DFT results

Within hybrid DFT (HSE06), orthorhombic Zr2CaO5 (Cmcm) is found to have a calculated Eg^dir of 5.98 eV and a calculated energy gap including spin-orbit interaction of 5.98 eV.

Within HSE06+D3, trigonal Ga2Mg2Se2S3 (P-3m1) is found to have a calculated band gap of 2.7 eV.

CoSb2O6 (P-31m) was studied in r²SCAN+U, where its shear modulus equals 66 GPa and its Young's modulus equals 171 GPa.

The neutral O vacancy in rhombohedral IrRu2Ba3O9 (R-3m) (O-rich) was studied in DFT (r2SCAN), where its formation energy equals 3.1 eV.